Calculated properties

cubic Li2AgSb [F-43m] by DFT-r2SCAN -> band gap pressure coefficient 75.8 meV/GPa, calculated change in band gap per unit volumetric strain -3.82 eV, calculated hydrostatic deformation potential of the lowest direct gap (dE/d ln V) -3.82 eV, bulk modulus B 50.4 GPa